[r2SCAN+rVV10] YMnAsO in P4/nmm, #129: in-plane strain for the best simple symmetry-conserving match to the iron (001) substrate = 2.4 %